Simulation summary

Calculations on a sheet of Pt3NiO8 in R-3m (1 layer) with r2SCAN+rVV10 yield a VBM depth below vacuum of 7.6 eV.